Computed values

| crystal | system | functional | remark | result |
|---|---|---|---|---|
| amorphous hydrogenated silicon carbide (a-SiC:H) containing 42 at.% hydrogen (Si40C44H60 model) | one Kr atom, one cell's bottleneck, 9 Si/9 C ring, center 1.42 Å from nearest undisplaced glass atom, min. contact Kr–H 2.16 Å | r2SCAN+rVV10 | the glass is a bond-switching model | length of the hop over the barrier 6.4 Å; largest net move of an atom of the glass in the hop over the barrier 2.3 Å; barrier of that single hop from its shallower side (at coarser settings) 1.81 eV; barrier of that single hop from its deeper side (at coarser settings) 3.15 eV |
| dissociation of aqueous [Hf(OH)4(H2O)2] into H⁺ and [Hf(OH)5(H2O)]⁻ | - | ωB97M-V/SMD//B3LYP-D4 with no outer waters and a literature proton hydration energy | this method missed its lab check; the method's mean absolute error on like measurements is 4.1 log units | pKa at 25 °C 7.5; standard Gibbs energy of reaction at 25 °C 43.1 kJ/mol |
| amorphous InGaZnO4 (a-InGaZnO4) | Ga atom (neighbours O at 1.82, 1.87 and 1.91 Å; H at 1.57 Å; nearest metal In at 2.91 Å; 1.57 Å from the defect) at interstitial H (charge -1; as H on metal; nearest metals Ga at 1.6 Å, In at 2.1 Å, In at 2.7 Å, Zn at 3.3 Å and In at 3.4 Å) | r2SCAN ΔSCF | not checked against measurements; a learned potential made the glass; usually not the lowest form at this charge; without the cell's charged background, about 0.2 eV higher per unit of positive charge | core-level Ga 2p binding-energy shift (relative to its element's mean in the defect-free film) -0.35 eV |
| clean (0001) surface of ruthenium | reaction [C4H9S]* + AlMe2(OiPr) → Me* + [C4H9S]AlMe(OiPr)* (AlMe2(OiPr) = isopropoxodimethylaluminium) at a full inhibitor layer of butanethiol (bound by BuSH → C4H9S* + ½ H2; 5.7 per nm²), less one molecule per cell,, at a gas pressure of 10 Pa, in a 1.57 nm² simulation cell | transition-state theory on r2SCAN+rVV10 | not checked against measurements; from a constrained structure, not a true saddle; the top may be a constrained point on the way into the layer; with estimated vibrations | log10 of the prefactor of the reaction from the adsorbed state in s⁻¹ (250 °C) 11.4; log10 of the rate constant of the reaction from the adsorbed state in s⁻¹ (250 °C) 11.1 |
| pristine (-111) facet of m-ZrO2 | surface Zr atom (bonded to 6 O, and to N of the adsorbate; 0.8 Å below the adsorbate-free surface's top heavy atom) beside intact adsorbed SiMe2(NMe2)2, 0.75 nm⁻² coverage | r2SCAN ΔSCF on r2SCAN+rVV10 geometries | its lab check passed, but had no case like this; less sure for a transition metal in a compound | core-level Zr 3d5/2 binding-energy shift (relative to the substrate's own line) -0.14 eV; initial-state part of the Zr 3d5/2 shift (relative to the substrate's own line) -0.17 eV; final-state (screening) part of the Zr 3d5/2 shift (relative to the substrate's own line) 0.03 eV |
| wurtzite Al0.75Sc0.25N with Ge on 18.8% of the cation sites and compensating vacancies on 6.25% of the cation sites | stress-free, one quasi-random Al24Sc12Ge9N48 cell | DFT (PBEsol) | not checked against measurements | lattice constant a 3.259 Å; lattice constant c 4.962 Å |
| the gas-phase dissociative electron attachment e⁻ + FeS → Fe⁻ + S | - | CCSD(T)//ωB97X-D3(BJ) | not checked against measurements | thermochemical threshold energy at 0 K 3.13 eV |
| vacancy of oxygen at the 180-degree domain wall on (100) in polar orthorhombic (Pca21) HfO2 | defect of charge +2 at the 3-coordinated O site (0.25, 0.75, 0.25) in paraelectric parent coordinates, one per 51 Å² of wall, tetragonal pattern unreversed, polar layers unshifted | r2SCAN on r2SCAN+rVV10 geometries | not checked against measurements; the defect changes its form as the wall passes; uncorrected for its images' field, which can attract the wall | size of its energy difference between the two domains 0.008 eV |